Ba₃MoN₄ (space group No. 61); hybrid DFT (HSE06); calculated direct gap Eg^dir 2.80 eV
BaSrZnWO₆ (space group No. 216); r²SCAN+rVV10, without spin-orbit coupling, averaged at 300 K, over all directions; mean hole effective mass mh* 0.86 m0
TaIr₅Al₄ (space group No. 123), (110) facet; r²SCAN+rVV10; surface energy 2.8 J/m²
Y₁₆Mo₁₅PoO₄₈ (space group No. 2); r²SCAN+U; B0 181 GPa
Lu₂SeS₂ (space group No. 71); the study of doping limits (r²SCAN+rVV10, against HSE06's band edges); n-type dopability limit below the conduction-band minimum (CBM) -0.76 eV; p-type Fermi-level pinning energy above the valence-band maximum 0.63 eV
HgCd4S5 (space group R3m), interstitial Zn; r²SCAN+rVV10 (remark: with the framework broken); Zn–host binding energy for a single guest atom -0.57 eV
Hf₄N₅ (space group No. 87), (130) facet; DFT (r2SCAN); work function Φ 2.6 eV
BaAl₂O(BO₃)₂ (space group No. 155); derived from HSE06, and from the study of doping limits (r²SCAN, against HSE06's band edges); Fermi energy range ΔEF between the two doping limits 3.81 eV
Ag8In7IrTe8Se8 (space group C2); r²SCAN+rVV10; atomic volume 29 Å³/atom
Al4SiC4 (space group P63mc); hybrid DFT (HSE06); formation energy -0.1 eV per atom
Zn2GeON2 (space group P63mc); hybrid DFT (HSE06); calculated direct gap Eg^dir 3.01 eV; calculated Eg (with SOC) 3.00 eV
In₄Se₃ (space group No. 58); hybrid DFT (HSE06); calculated energy band gap 0.7 eV; vs measured: band gap = 0.64 eV (orthorhombic, direct)
Zr₃O₃N₂ (space group No. 63), Ni-on-Zr substitution (NiZr); the study of a defect (r²SCAN, against HSE06's band edges); E_form (mid-gap Fermi level, growth conditions favoring the defect) 4.88 eV
SrCdAl₃ (space group No. 107); DFT (r2SCAN); formation energy -0.3 eV per atom
KNaGeO₃ (space group No. 33); DFT (r2SCAN); elastic shear modulus 27 GPa; E-modulus 68 GPa
Sc3Co2Si3 (space group Cmcm); DFT (r2SCAN); B0 126 GPa